DFT results

compound & space group & method & calculated min. direct gap (incl. SOC) [eV] \\
\hline
SnGaAgS4 & I-4 & r2SCAN+rVV10 & 1.90 \\
SnZnAg2Cl6 & R3 & r²SCAN & 3.23 \\
YTlGeBr6 & P312 & r2SCAN+rVV10 & 3.39 \\
SnCe2Cs2Se6 & C2/m & r2SCAN+rVV10 & 0.43 \\